Formula  Space group  System  Theory  Electron work function [eV]
(110)-oriented ordered TiGe0.5Si1.5 surface  No. 25  4.5 Å film  r2SCAN+D3(BJ)+SOC  3.91
(010)-oriented W3HfC4 surface  No. 12  4.7 Å film  GGA-PBEsol  4.50
lanthanum platinum borocarbide (LaPt2B2C)  No. 139  (100) slab, 9.6 Å film  HSE  4.18
(11-20)-oriented GaNiTi4N2 surface  No. 187  7.4 Å film  GGA-PBEsol  3.28
(100)-oriented Au2Ca2Ba surface  No. 139  4.8 Å film  HSE  2.32
HfPd6Zn5  Cmmm  (010) surface, 6.0 Å film  GGA-PBEsol  4.57
Mg3HfAu4  P4/mmm  (110) surface, 6.9 Å film  HSE  3.96
Mn3Fe  -  (0001) film, about 12 Å thick ({0001} on the underlying hexagonal axes), with Ni for the outermost Fe  HISS  4.25
(010)-oriented NiScP surface  No. 62  5.6 Å film  vdW-DF3-opt2  4.24
(11-20)-oriented Co3Mn3Si2 surface  No. 160  5.9 Å film  r²SCAN  4.51
(010)-oriented MoHfN2 surface  No. 62  7.5 Å film  GGA-PBEsol  3.99
(110)-oriented CuNi2 surface  No. 15  10.7 Å film  BEEF-vdW  4.74
(11-20)-oriented InTi2 surface  No. 194  9.4 Å film  r²SCAN  4.44
(001)-oriented SnCu4Au4 surface  No. 87  6.5 Å film  vdW-DF2  5.01
(11-20)-oriented Pd2ZrLaSb2 surface  No. 164  9.1 Å film  HSE  3.66
(001)-oriented Cu2AgAu2Pd2 surface  No. 12  11.8 Å film  GGA-PBEsol  4.88